triclinic C₁₇H₁₀N₅O₈Te₄ (P1̄, No. 2) / r2SCAN+D3(BJ) / energy of formation: -0.05 eV per atom
FeNiSe4 (P21/c) / DFT (PBEsol) / energy of formation: -0.36 eV per atom